Computed values

r2SCAN+rVV10 gives a free-standing (101) slab of polar orthorhombic (Pca21) Hf0.5Zr0.5O2 with 8 cation layers (1 O²⁻ per 74 Å² in excess on the positive surface with an equal deficit on the negative surface, 1×2 cell, Hf and Zr occupying alternate planes, polar along c) (remark: not checked against measurements; the k-mesh can miss a band edge) a bulk-referenced electron affinity (positive polarization face) of 2.58 eV and a bulk-based EA of the negatively polarized surface of 1.89 eV.
rev-vdW-DF2 gives the band of the antisymmetric In-C stretch of CH3 bonded to In (one mode per cell) at the reacting site after the step O-H* + InMe3 → O-InMe2* + CH4 on hydroxylated monoclinic HfO2(-111), with 2.3 terminal OH and 2.3 bridging OH per nm² (1.3 nm² cell) (remark: such values missed their lab check in r2SCAN+rVV10; the product may have lower forms) a harmonic frequency of 504 cm-1.
r2SCAN+rVV10//rev-vdW-DF2 predicts that the reaction SiH2I2* → SiHI2* + H* on Si-terminated Mo3Si(110) precovered with 3.0 CO per nm² (1.35 nm² cell) (remark: the same calculation in rev-vdW-DF2 missed its lab check on clean surfaces' barriers) has a transition-state energy relative to the separately adsorbed products of 0.36 eV, a transition-state level on the energy profile, with the gas-phase reactant as zero of -1.73 eV and a transition-state destabilisation relative to the clean surface, both energies referenced to the gas (positive = less stable) of 0.09 eV.
DD-PBE0 on HSE06 geometries predicts that the Sc_Al defect in alpha-Al2O3 (charge -1, spin 1/2, about C1 symmetry, nucleus: Al with 6 O at 1.84 to 2.00 Å, 2.84 Å from the atom with the most spin, mean of 2 alike) has a quadrupole coupling constant CQ(²⁷Al) of 2.41 MHz and a ∫(ρ↑ − ρ↓) dV over the atom's Voronoi cell of 0.003 electrons.
HSE06 ΔSCF on r2SCAN geometries predicts that an O atom (of a hydroxyl; neighbours Zn at 1.98 Å (which has 3 O), Zn at 2.01 Å (5 O), Zn at 2.08 Å (4 O); H at 0.996 Å; 1.0 Å from the defect) at interstitial H (charge -1; as a hydroxyl; nearest metals Zn at 2.4 Å, Zn at 2.4 Å, Zn at 2.4 Å, Zn at 2.6 Å and Zn at 2.7 Å) in a-InZnO (In:Zn = 1:5) (remark: a learned potential made the glass; metals trap two of the electrons, and in HSE06 such forms are almost never as stable as charge +1; includes a lasting rearrangement of the glass; without the cell's charged background, about 0.2 eV higher per unit of positive charge) has a core-electron binding energy shift ΔCEBE of O 1s from the O mean in the defect-free film of 1.43 eV.
r2SCAN+rVV10 with PBEsol's Born charges and ε∞ predicts that the 8-formula-unit BaTiO3 perovskite supercell with 1 In substituted for Ti and 1 F for O (lowest-energy configuration found, zero stress, space group P1, pseudocubic axes a ≤ b ≤ c, single-domain response at 0 K and constant strain) (remark: this method missed its lab check; the cell is polar, so this may be a frozen ferroelectric's response) has a minimum principal static relative permittivity of 25.1, an intermediate principal static dielectric constant of 34.3 and a highest principal value of the static permittivity tensor of 45.0.
r²SCAN gives a complex of hydrogen with silicon-site carbon close to where HfO2 meets (001)-oriented Si (interface 1 (HfO2 on the upper Si(001) face), 3.2 Å into the Si) (remark: one site in one model; the passivant doesn't stay bonded at the defect; its depth differs with its charge; not checked against measurements) an energy gained on binding H from an interstitial site 7.9 Å deep in the Si (positive if bound), with EF at the Si valence-band maximum of 1.84 eV, an E_bind w.r.t. interstitial H lying 7.9 Å into the Si (mid-gap Fermi energy in Si, positive for exothermic binding) of 1.84 eV and an energy released on capture of an interstitial H atom from 7.9 Å inside the Si (EC − EF = 0 in Si) of 1.46 eV.
LAK on r2SCAN geometries gives an O atom (bonded to 2 In and 2 Zn; to 2 In and 3 Zn without the defect; 3.80 Å from the defect) at interstitial H (charge -1; as H on metal; nearest metals Zn at 1.7 Å, In at 1.9 Å, Zn at 2.9 Å, Zn at 3.3 Å and Zn at 3.4 Å) in a-InZnO (In:Zn = 1:1) (remark: such values missed their lab check; a learned potential made the glass; usually not the lowest form at this charge; includes a lasting rearrangement of the glass) an oxygen-17 quadrupolar coupling C_Q of 1.83 MHz.
r2SCAN ΔSCF on r2SCAN+rVV10 geometries gives an O atom (bonded to H and C, and to 2 Ta of the surface) of intact adsorbed acetic acid on clean Ta(110) (areal coverage of 0.81 per square nanometer) (remark: at best metastable, as a reacted form is lower) an O 1s core-level binding energy (CLBE, Fermi-level reference, aligned to one measured peak) of 534.18 eV.
r2SCAN+rVV10//rev-vdW-DF2 gives the cleavage of one H atom from adsorbed NH3 to form NH2* and H* on the Sc/Si termination of ScSi(010) (axes chosen so that c < a < b) (remark: the same calculation in rev-vdW-DF2 missed its lab check) an activation barrier relative to the adsorbed reactant of 1.15 eV and a transition-state level on the energy profile, with the gas-phase reactant as zero of 0.06 eV.
r2SCAN on r2SCAN+rVV10 geometries predicts that a Cl atom (bonded to Ga) of intact adsorbed GaCl3 on pristine CoSi2(111) terminated by a complete Si–Co–Si triple layer (areal coverage of 0.91 per square nanometer) (remark: partly dissociated, with a bond stretched by over 18%; at best metastable, as a reacted form is lower) has an initial-state Bader charge of Cl (no core hole) of -0.55 e, a Q_Bader of Cl (final state, incl. core-hole charge) of 0.07 e and a number of electrons gained by the adsorbate on core-hole formation from Bader analysis, which overestimates the charge transfer of 0.58.
PBE0-D3(BJ)//ωB97X-D3(BJ) predicts that the gas-phase protolysis WH3Cl3 + H2 → WH4Cl2 + HCl (remark: the same calculation in ωB97M-V missed its lab check on transition metals' reaction enthalpies) has a ΔH_rxn at 298 K of 96.6 kJ/mol.
HSE06 predicts that C on N's site next to interstitial H in h-BN (space group P63/mmc) (at the measured lattice, charge -1, spin 1/2, about C3v symmetry, nucleus: B with 3 N at 1.48 Å and 1 H at 1.55 Å, 1.55 Å from the atom with the most spin) (remark: this charge is never the stable one) has a nuclear quadrupole coupling constant of ¹¹B of 1.35 MHz, an asymmetry of the EFG tensor of 0.00, a ∫(ρ↑ − ρ↓) dV over the atom's Voronoi cell of 0.186 electrons, a site-projected net spin of s character (PAW sphere) of 0.020 electrons and a PAW-sphere p spin population of the atom of 0.152 electrons.
binary-encounter-Bethe (BEB) theory on G0W0 levels//ωB97X-D3(BJ) predicts that gaseous RhI (name: rhodium monoiodide) (remark: not checked against measurements) has an electron-impact total ionization cross section (TICS) at 70 eV of 12.6 Å², an electron-impact total ionization cross section (TICS) at 100 eV of 11.9 Å², an electron-impact total ionization cross section (TICS) at 200 eV of 9.14 Å², an electron-impact total ionization cross section (TICS) at 500 eV of 5.28 Å² and an electron-impact total ionization cross section (TICS) at 1000 eV of 3.18 Å².
HSE06-D3(BJ)//r2SCAN+rVV10 gives the etch step (*O)3SiF + Cl2(g) → (*O)2SiClF + *OCl (Cl2 breaking the Si-O back bond) on amorphous SiO2 surface bearing 4.1 OH per square nanometer (reacting Si: initial d(Si-F) = 1.59 Å, d(Si-O) = 1.60, 1.63, 1.63 Å, 1.63 Å bond broken, 1.45 nm² supercell) (remark: its electronic state is in doubt; one patch of a glass that a learned potential made; one site of one small amorphous model; the reference surface relaxed to a lower form; the surface is metastable, as it has a lower form) a theoretical thin-slab band gap including surface states at the transition state of 2.51 eV.
PBE0-D3(BJ)/SMD//B3LYP-D4 predicts that the reaction of SiH3-SiH3 with H2O in water breaking the Si-Si bond (Si cluster model) (direct mechanism in pure water, no adduct, 2 extra explicit H2O) (remark: this method missed its lab check) has a G_rel of the reactant complex (RC) at 25 °C, with the infinitely separated reactants set to zero of 21.3 kJ/mol, a Gibbs energy of the transition state relative to the separated reactants (Si-O forming, Si-Si breaking and H transfer, 25 °C) of 141.5 kJ/mol and a G(product complex) − G(separated reactants) at 25 °C of -38.3 kJ/mol.
harmonic transition-state theory on rev-vdW-DF2 gives the reaction Cu(CH3CH(CH2)CH3)* + H* → Cu* + CH3CH(CH3)CH3* on Al/Cu-terminated θ-CuAl2(101) (remark: this method missed its lab check on barriers; a bond is so stretched that an adsorbate may be little more than its pieces; the barrier may be far too high, as the path may not begin at the reactant's lowest pose; the path may not begin at the reactant's pose) a common logarithm of the rate constant of the forward reaction in s⁻¹ per site, at 200 °C and unit coverages of 2.8, a common logarithm of the rate constant of the forward reaction in s⁻¹ per site, at 300 °C and unit coverages of 4.6 and a common logarithm of the rate constant of the forward reaction in s⁻¹ per site, at 400 °C and unit coverages of 5.9.
TASK on r2SCAN+rVV10 geometries gives a ferroelectric o-phase (Pca21) HfO2 (111) layer between two grounded Ru (0001) contacts (6 cation planes thick, hcp Ru strained to fit the film, abrupt single-domain model, polarization counted from cubic fluorite, with 1/2 O removed and 1/2 F added for each outermost cation at its top interface) (remark: not checked against measurements; such voltages were far off in lab checks, mostly with the wrong sign) a built-in potential difference at zero D field (electron SBH, top minus bottom) of -0.17 V.
r²SCAN predicts that a Ga atom (bonded to 5 O; 3.57 Å from the defect) at interstitial H (charge +1; as a hydroxyl; nearest metals Ga at 2.4 Å, Ga at 2.4 Å, Ga at 2.6 Å, Ga at 2.7 Å and Ga at 3.4 Å) in amorphous Ga2O3 (remark: such values missed their lab check; a learned potential made the glass; the sign means little, as η is near 1) has a quadrupole interaction constant C_Q of the ⁷¹Ga nucleus of 8.8 MHz and an asymmetry ηQ of the quadrupole coupling tensor of 0.91.
r2SCAN-D4//ωB97X-D3(BJ) gives gas-phase abstraction from IrCl(CO)3 by SiH3 to form Ir(CO)3 and SiH3Cl (remark: the same calculation in ωB97M-V missed its lab check on activation energies; the saddle lies below the separated products; strong spin-orbit coupling is left out) a ΔH‡ (298 K, doublet path, vs. separated reactants) of -68.5 kJ/mol.
RPBE//rev-vdW-DF2 predicts that the reaction CH2CCH(CH2)O* → CH2CH(O)CCH* + H* on Ir(100) has an activation barrier relative to the adsorbed reactant of 0.50 eV.
r2SCAN+rVV10 gives the band of the symmetric N-H stretch of weakly hydrogen-bonded NH2 bonded to Hf and Si (mixed with the symmetric N-H stretch of weakly hydrogen-bonded NH2 bonded to Si; one mode per cell) at the reacting site after the step N-H* + HfCl4 → N-HfCl3* + HCl on a-Si3N4 with 4.3 NH2 sites/nm² and 4.3 NH sites/nm² (1.2 nm² per periodic cell) (remark: such values missed their lab check in r2SCAN+rVV10; one small patch, and a learned potential made the glass; the product may have lower forms; rough for a hydrogen-bonded group) a Morse estimate of the anharmonic vibrational wave number of 3292 cm-1.
RPBE ΔSCF on r2SCAN+rVV10 geometries predicts that a W atom (in Cl4W; bonded to 4 Cl, and to 3 Ru of the surface) of reacted WCl6 (split into Cl4W (on Ru) and 2 × Cl (on Ru)) on clean Ru(0001) (areal coverage of 0.99 per square nanometer) (remark: not checked against measurements; other products may be lower; less sure for a transition metal in a compound) has a W 4f7/2 BE shift from W with 6 bonded Cl neighbors in WCl6 vapor (WF of the adsorbate-free surface added) of -5.62 eV.
HSE06 predicts that the Hf_Y–v_O pair in bixbyite Y2O3 (charge 0, spin 1/2, on the Y site with 6 O at a mean 2.28 Å, about C1 symmetry, nucleus: O with 4 Y at 2.22 to 2.29 Å, 4.28 Å from the atom with the most spin) has a PAW-sphere p spin population of the atom of 0.011 electrons.